Calculated properties

Ga3Pd5Sr2 in #72
functional: r2SCAN
ΔEf: -0.7 eV per atom

elpasolite Cs2NaScBr6 in Fm-3m
functional: r2SCAN+rVV10
Vzz at the Cs nucleus: 0.00 ×10²¹ V/m²
Vzz at the Na nucleus: 0.00 ×10²¹ V/m²
Vzz at the Sc nucleus: 0.00 ×10²¹ V/m²
Vzz at the Br nucleus: 12.5 ×10²¹ V/m²
asymmetry parameter of the electric field gradient at Br: 0.00
abs(CQ) for Br: 93.0 MHz

AcSbF8 in #11
functional: r2SCAN
avg. Bader vol. (Ac): 21.1 Å3
avg. Bader vol. (Sb): 8.2 Å3
avg. Bader vol. (F): 16.0 Å3

ZnHgCsF6 in #74
functional: r2SCAN
ρ × λ (worst axis): 61.9 ×10⁻¹⁶ Ω m²
current spin polarization: -92 %

TcAgBr5 in #15
functional: r2SCAN+rVV10 shifted to the HSE06 gap
zero-frequency electronic refractive index: 2.50
electronic part of the relative permittivity (εel): 6.26
refractive index at a wavelength of 589 nm: 3.15
birefringence Δn at long wavelengths: 0.136
optical anisotropy Δn (589 nm): 0.273
photon energy at which the direct absorption coefficient reaches 1 μm⁻¹: 1.54 eV

RhFeMgO4 in #91
functional: r2SCAN+U
Fe 3d electron count per atom (filled states): 5.7
iron 3d band centre (filled states only, valence band top at zero): -6.42 eV
Rh 4d electron count per atom (filled states): 7.3
rhodium 4d band centre (filled states only, valence band top at zero): -2.42 eV
O 2p electron count per atom (filled states): 5.1
oxygen 2p band centre (filled states only, valence band top at zero): -4.20 eV

Mg2BiYO6 in #146
functional: r2SCAN
shortest Mg–O bond length: 2.03 Å
shortest Bi–O bond length: 2.10 Å
shortest Y–O bond length: 2.20 Å

LiPbMgCl5 in C2/c
functional: r2SCAN+rVV10
Pb 6s electron count per atom (filled states): 2.0
lead 6s band centre (filled states only, valence band top at zero): -5.87 eV
Pb 6p electron count per atom (filled states): 1.1
Cl 3p electron count per atom (filled states): 5.7
chlorine 3p band centre (filled states only, valence band top at zero): -1.41 eV

Sn4Au3AgCa2 in #115
functional: r2SCAN
B0: 70 GPa

In3RhMgCa in #51
functional: r2SCAN
real part of the relative permittivity at 633 nm: -0.67
absorptive part ε2 of the complex permittivity for 633 nm light: 29

Ag2BaSiTe2S2 in #5
functional: r2SCAN
Eg (r2SCAN, no SOC): 0.76 eV

MgFeSn4 in I4/mcm
functional: r2SCAN
remark: metallic, and in good metals electrons carry most of the heat
Pugh's ratio B/G: 1.52
longitudinal wave speed cL: 3.89 km s⁻¹
shear wave velocity: 2.30 km s⁻¹
average elastic wave velocity vm: 2.55 km s⁻¹
Debye characteristic temperature: 271 K
minimum phonon thermal conductivity: 0.60 W/m·K

GaCs3Ge2O7 in #15
functional: r2SCAN
Ge 4s electron count per atom (filled states): 0.6
germanium 4s band centre (filled states only, valence band top at zero): -6.89 eV
Ge 4p electron count per atom (filled states): 1.0
germanium 4p band centre (filled states only, valence band top at zero): -3.66 eV
O 2p electron count per atom (filled states): 5.1
oxygen 2p band centre (filled states only, valence band top at zero): -1.87 eV

AgPd2Sb2 in #12
functional: r2SCAN
11 component of the elastic stiffness tensor in Voigt notation: 148 GPa
12 component of the elastic stiffness tensor in Voigt notation: 78.8 GPa
13 component of the elastic stiffness tensor in Voigt notation: 96.3 GPa
22 component of the elastic stiffness tensor in Voigt notation: 123 GPa
23 component of the elastic stiffness tensor in Voigt notation: 74.5 GPa
33 component of the elastic stiffness tensor in Voigt notation: 161 GPa

OsCeNaH6 in #216
functional: r2SCAN
electron effective mass mn* (density of states): 30 m_e
Nc at 300 K: 4e+21 cm⁻³
energy separation to the next conduction band of the same spin: 0.00 eV
energy distance to the bottom of the conduction band of opposite spin: 0.49 eV
hole effective mass: 15 m_e
hole DOS effective mass: 19 m_e

NpLiNSe in #166
functional: r2SCAN
Np 6d electron count per atom (filled states): 1.7
neptunium 6d band centre (filled states only, valence band top at zero): -3.19 eV
Np 5f electron count per atom (filled states): 3.8
neptunium 5f band centre (filled states only, valence band top at zero): -1.03 eV
N 2p electron count per atom (filled states): 3.8
nitrogen 2p band centre (filled states only, valence band top at zero): -2.88 eV

Cu9Fe9S16 in P-42m
functional: r2SCAN
bare conduction-electron plasma energy Ep: 0.47 eV
minimum unscreened plasma energy over polarizations: 0.26 eV
lowest plasmon energy: 19.26 eV
solar absorptance αs (opaque): 58 %
luminous transmittance of a 10 nm thick film: 30 %
hyperbolic bandwidth: 0.00 eV

InVSe2 in Cm
functional: r2SCAN+rVV10
in-plane hole effective mass: 1.3 m_e
hole DOS effective mass: 0.73 m_e
Nv at 300 K: 1.6e+19 cm⁻³
VB1–VB2 splitting in the spin channel of the VBM: 0.23 eV
energy distance to the opposite-spin VBM: 0.26 eV

ZnGa6Sn2 in C2/m
functional: r2SCAN
colour parameter L*: 91
CIE 1976 a* coordinate: 1
b* value: 0.00
C*: 1

Al4Nb2Hf in #139
functional: r2SCAN
Hf 5d PDOS at EF (states/eV/Hf atom): 0.44
Nb 4d PDOS at EF (states/eV/Nb atom): 0.41
Al 3p PDOS at EF (states/eV/Al atom): 0.059

Ir3InTe5 in #10, 193Ir Mössbauer spectrum
functional: r2SCAN
mean IS (vs. metallic Ir): -0.71 mm/s

BaCa2RhO5 in Immm
functional: r2SCAN + spin-orbit coupling
μ_orb of Rh (spins ∥ c): 0.050 Bohr magnetons
Rh orbital magnetic moment (spin quantization axis along b): 0.047 Bohr magnetons

Mn2Sb3O5I3 in #2
functional: r2SCAN+U+rVV10
O 2p electron count per atom (filled states): 5.1
oxygen 2p band centre (filled states only, valence band top at zero): -4.28 eV
I 5p electron count per atom (filled states): 5.5
iodine 5p band centre (filled states only, valence band top at zero): -1.65 eV

CrCaKO4 in #11
functional: r2SCAN+U
Nv at 300 K: 5.8e+20 cm⁻³
VB1–VB2 splitting in the spin channel of the VBM: 0.07 eV
energy distance to the opposite-spin VBM: 2.30 eV

Ba2Te3O10 in #12
functional: r2SCAN shifted to the HSE06 gap
calculated energy difference ΔE (absorption onset minus band gap): 1.31 eV
photon energy at which the direct absorption coefficient reaches 10 μm⁻¹: 3.61 eV
absorption coefficient at 589 nm from direct transitions: 0.27 per μm
ideal PCE at 0.5 μm absorber thickness (direct transitions only): 12.2 %

SnZrSc in #129
functional: r2SCAN
Sc 3d PDOS at EF (states/eV/Sc atom): 0.50
Zr 4d PDOS at EF (states/eV/Zr atom): 0.82
Sn 5s PDOS at EF (states/eV/Sn atom): 0.005
Sn 5p PDOS at EF (states/eV/Sn atom): 0.18

alpha-MoO3·H2O
functional: r2SCAN + spin-orbit coupling
hole-band spin splitting: 0.00 meV
VB spin-splitting coefficient α: 0.00 eV Å
magnitude of the conduction-band spin splitting: 0.00 meV
conduction-band spin-splitting coefficient α: 0.00 eV Å

KAgZn2Cl6 in C2/c
functional: r2SCAN+rVV10
mean atoms-in-molecules (AIM) charge on K: 0.86 e
mean atoms-in-molecules (AIM) charge on Ag: 0.63 e
mean atoms-in-molecules (AIM) charge on Zn: 1.18 e
mean atoms-in-molecules (AIM) charge on Cl: -0.64 e

SrOs2O8 in C2/m
functional: r2SCAN+rVV10
Sr 4d PDOS at EF (states/eV/Sr atom): 0.062
Os 5d PDOS at EF (states/eV/Os atom): 1.06
O 2p PDOS at EF (states/eV/O atom): 0.36

Al2PtZr2 in #127
functional: r2SCAN
absorptive part ε2 of the interband dielectric function averaged from 800 to 2500 nm: 24

K2Tb2ZrSe6 in C2/m
functional: r2SCAN+rVV10 shifted to the HSE06 gap
n(589 nm, E ⊥ ab): 2.41
real part of the refractive index for E ∥ a at 589 nm: 2.78
refractive index along the b axis at 589 nm: 2.80

SnNb3Ta4 in #123
functional: r2SCAN
reflectivity at 450 nm: 49 %
reflectivity at 550 nm: 53 %
reflectivity at 633 nm: 60 %
reflectivity at 650 nm: 61 %